Computed values

At the r²SCAN level, W2ReS6O3 (Cmmm, no. 65) shows a density of states within about 0.4 eV of the Fermi energy of 0.327 states/eV per atom.